Formula	Case	Method	Remark	Result
amorphous In-Ga-Zn-O (In:Ga:Zn = 1:4:1)	O atom (bonded to 1 Ga and 2 Zn; 3.75 Å from the defect) at an O vacancy (charge +2; the missing O was bonded to 2 Ga and 1 Zn; nearest metals Zn at 2.0 Å, Ga at 2.4 Å, Ga at 3.0 Å, Zn at 3.5 Å and In at 3.6 Å)	HSE06 on r2SCAN geometries	such values missed their lab check; a learned potential made the glass	oxygen-17 quadrupolar coupling C_Q 4.69 MHz
amorphous In-Ga-Zn oxide (In:Ga:Zn = 5:1:6)	O atom (bonded to 3 In and 1 Zn; 3.19 Å from the defect) at an O vacancy (charge 0; the missing O was bonded to 2 In and 2 Zn; nearest metals In at 1.8 Å, In at 1.9 Å, Zn at 2.0 Å, Zn at 2.6 Å and Ga at 3.7 Å)	HSE06 on r2SCAN geometries	such values missed their lab check; a learned potential made the glass	oxygen-17 quadrupolar coupling C_Q -1.52 MHz
amorphous In-Ga-Zn-O (In:Ga:Zn = 2:1:3)	O atom (bonded to 3 In and 1 Zn; 3.96 Å from the defect) at interstitial H (charge +1; as a hydroxyl; nearest metals Zn at 2.4 Å, In at 2.5 Å, Zn at 2.7 Å, In at 2.7 Å and Ga at 3.0 Å)	HSE06 on r2SCAN geometries	such values missed their lab check; a learned potential made the glass; includes a lasting rearrangement of the glass; the sign means little, as η is near 1	oxygen-17 quadrupolar coupling C_Q 2.66 MHz
amorphous In-Ga oxide (In:Ga = 3:1)	O atom (bonded to 3 In and 1 Ga; 3.28 Å from the defect) at an O vacancy (charge 0; the missing O was bonded to 2 In and 1 Ga; nearest metals In at 1.9 Å, In at 2.1 Å, Ga at 2.1 Å, In at 3.4 Å and In at 3.5 Å)	HSE06 on r2SCAN geometries	such values missed their lab check; a learned potential made the glass; it may ionize in a larger cell	oxygen-17 quadrupolar coupling C_Q -3.00 MHz
amorphous Ga-Zn oxide (Ga:Zn = 5:1)	O atom (bonded to 3 Ga and 1 Zn at 1.89 to 2.07 Å), defect-free, quenched sample 3	LAK on r2SCAN geometries	such values missed their lab check; a learned potential made the glass; the sign means little, as η is near 1	oxygen-17 quadrupolar coupling C_Q -2.37 MHz
amorphous In-Ga-Zn oxide (In:Ga:Zn = 1:3:6)	O atom (bonded to 1 In, 1 Ga and 1 Zn at 1.85 to 2.05 Å), defect-free, quenched sample 6	r2SCAN with semicore states	such values missed their lab check; a learned potential made the glass	oxygen-17 quadrupolar coupling C_Q 5.21 MHz
amorphous In-Ga-Zn oxide (In:Ga:Zn = 2:1:2)	O atom (bonded to 2 Ga and 2 Zn at 1.90 to 2.05 Å), defect-free, quenched sample 6	LAK on r2SCAN geometries	such values missed their lab check; a learned potential made the glass	oxygen-17 quadrupolar coupling C_Q -2.28 MHz
a-In-Zn-O (cation ratio In:Zn = 1:3)	O atom (bonded to 4 Zn; 3.49 Å from the defect) at interstitial H (charge +1; as a hydroxyl; nearest metals Zn at 2.3 Å, Zn at 2.4 Å, Zn at 2.5 Å, Zn at 2.8 Å and In at 3.3 Å)	LAK on r2SCAN geometries	such values missed their lab check; a learned potential made the glass; includes a lasting rearrangement of the glass	oxygen-17 quadrupolar coupling C_Q 1.81 MHz
amorphous In-Ga-Zn-O (In:Ga:Zn = 4:1:1)	O atom (neighbours Ga at 1.83 Å (which has 4 O), Zn at 1.95 Å (4 O), In at 2.08 Å (6 O); 1.52 Å from the defect) at an O vacancy (charge +2; the missing O was bonded to 2 In and 1 Ga; nearest metals Ga at 2.2 Å, In at 2.3 Å, In at 2.4 Å, Zn at 3.0 Å and In at 3.0 Å)	r²SCAN	such values missed their lab check; a learned potential made the glass; includes a lasting rearrangement of the glass	oxygen-17 quadrupolar coupling C_Q 4.63 MHz; quadrupolar asymmetry parameter ηQ 0.33
amorphous In-Ga-Zn-O (In:Ga:Zn = 3:1:2)	O atom (bonded to 2 In and 2 Zn; 2.84 Å from the defect) at an O vacancy (charge +2; the missing O was bonded to 3 In; nearest metals In at 2.5 Å, In at 2.6 Å, In at 3.0 Å, Zn at 3.2 Å and Zn at 3.4 Å)	LAK on r2SCAN geometries	such values missed their lab check; a learned potential made the glass	oxygen-17 quadrupolar coupling C_Q -2.72 MHz
a-In-Ga-O (cation ratio In:Ga = 2:1)	O atom (bonded to 3 In and 1 Ga; to 3 In without the defect; 2.63 Å from the defect) at interstitial H (charge -1; as H on metal; nearest metals In at 1.8 Å, In at 2.0 Å, Ga at 2.7 Å, In at 3.5 Å and In at 3.6 Å)	HSE06 on r2SCAN geometries	such values missed their lab check; a learned potential made the glass; usually not the lowest form at this charge; includes a lasting rearrangement of the glass	oxygen-17 quadrupolar coupling C_Q 2.67 MHz
a-In-Ga-O (cation ratio In:Ga = 1:5)	O atom (neighbours Ga at 1.90 Å (which has 4 O), Ga at 2.00 Å (3 O), Ga at 2.02 Å (3 O), In at 2.31 Å (6 O); 2.87 Å from the defect) at an O vacancy holding one H (charge -1; as H on metal; the missing O was bonded to 3 Ga; nearest metals Ga at 2.0 Å, Ga at 2.2 Å, Ga at 2.2 Å, Ga at 3.4 Å and In at 3.5 Å)	LAK on r2SCAN geometries	such values missed their lab check; a learned potential made the glass; it may ionize in a larger cell; metals trap two of the electrons, and in HSE06 such forms are almost never as stable as charge +1	oxygen-17 quadrupolar coupling C_Q -2.63 MHz; quadrupolar asymmetry parameter ηQ 0.56